Simulation summary

r2SCAN meta-GGA predicts that SnLa2SrO6 (R3) (remark: doubtful) has a harmonic mean of the directional hole effective masses of 2.446 m0.

DFT (PBEsol) predicts that ZnMg3CdO5 (P1) (remark: doubtful) has a harmonic mean of the directional hole effective masses of 1.076 m0.

DFT (PBEsol) gives IrLi4O4 (I4/m) (remark: not the ground state; doubtful) a harmonic mean of the directional hole effective masses of 6.157 m0.

DFT-LDA gives Ga3Al5P4As4 (Cm) a harmonic mean of the directional hole effective masses of 0.286 m0.

r2SCAN meta-GGA predicts that Mg4SrO5 (C2/m) has a harmonic mean of the directional hole effective masses of 0.988 m0.

TASK predicts that a free-standing 2D crystal of MoTe2 (P-6m2) (1 layer) has a harmonic mean of the directional hole effective masses of 0.592 m0.

r²SCAN+D3(BJ) gives a free-standing 2D crystal of CuTeSeCl (P2_1/c) (1 layer) a harmonic mean of the directional hole effective masses of 0.809 m0.

r2SCAN meta-GGA gives ZnGa2Po2Te2 (C2) a harmonic mean of the directional hole effective masses of 0.263 m0 and an energy relative to the composition-weighted average of ZnGa2Po4 and ZnGa2Te4 in their Fmm2 forms of 0.268 meV atom⁻¹.

r2SCAN meta-GGA gives Mg2Si3O8 (C2/m) a harmonic mean of the directional hole effective masses of 2.927 m0.

r2SCAN meta-GGA predicts that WIn3O3F3 (R3) has a harmonic mean of the directional hole effective masses of 1.171 m0 and a median optical transition energy of 4.379 eV.

MGGAC gives CdAt2 (R-3m) (remark: doubtful) a harmonic mean of the directional hole effective masses of 0.783 m0.

rev-vdW-DF2 gives Sc2S3 (P-3m1) a harmonic mean of the directional hole effective masses of 0.838 m0.